Formula, Symmetry, Case, experiment, Functional, Result
1T-titanium disulfide, -, "substitutional chlorine impurity at the sulfur site (Cl(S)), under the most favorable growth conditions for the defect", -, r2SCAN+rVV10 with HSE06 band edges, formation energy with Fermi level in mid gap -0.06 eV
Zr2Pt2GaBi, "I-42d, tetragonal", "substitutional carbon impurity at the bismuth site (C(Bi)), under the most favorable growth conditions for the defect", -, r2SCAN with HSE06 band edges, formation energy with Fermi level at valence band top (charge +1) 5.85 eV; formation energy with Fermi level at valence band top (charge 0) 5.82 eV; formation energy with Fermi level at valence band top (charge -1) 5.86 eV
cubic perovskite ScRh3B, -, "Rh–Sc antisite pair, charge: 0", -, r²SCAN, energy to exchange two nearby atoms 5.45 eV
β-silicon nitride, -, antisite silicon on the nitrogen sublattice complexed with a substitutional titanium impurity at the silicon site (Si(N)–Ti(Si)), -, HSE, net spin moment (charge +3) 2 μB; net spin moment (charge +1) 0 μB; net spin moment (charge 0) 1 μB; net spin moment (charge -2) 1 μB
La11Y5O24, C2, "(001) surface, ending in LaO2 over Y2O2, LaO2 and LaO2, from the bulk band edges", -, HSE, ionization potential 5.40 eV
ThOSe, P4/nmm, Se on O's site, -, r2SCAN with HSE06 band edges, unpaired electrons (charge +1) 1; unpaired electrons (charge 0) 0.00
příbramite (copper antimony diselenide), "Pnma, orthorhombic", "(102)-oriented surface, terminated by Se over 2 Cu, from the bulk band edges", "CuSbSe2 (Pnma): electron affinity 3.84 eV (hydrazine solution-processed film, from valence band edge plus gap)", r2SCAN+rVV10, electron affinity 4.18 eV
thorium(IV) nitride(0001) surface, "R-3m, rhombohedral", "terminated by N over Th, from the bulk band edges", -, HSE, ionization potential 4.86 eV